Computed values

isolated neutral Mg–Re atom pair, lowest state identified, spin-unrestricted SCF by scalar-relativistic r2SCAN -> expectation value of S² (0.6 Å apart) 3.76, expectation value of S² (0.7 Å apart) 3.76, expectation value of S² (0.8 Å apart) 3.76, expectation value of S² (0.9 Å apart) 3.76, expectation value of S² (1 Å apart) 0.81, expectation value of S² (1.1 Å apart) 0.78
the reaction CCN* → C2* + N* on Si-terminated Mo3Si(110) by rev-vdW-DF2 -> C-N distance in the transition state (breaking bond) 2.03 Å, magnitude of the transition state's imaginary frequency (rigid slab) 398 cm-1, net Bader charge on the adsorbate in the transition state -3.42 e, zero-point correction to the forward barrier -0.07 eV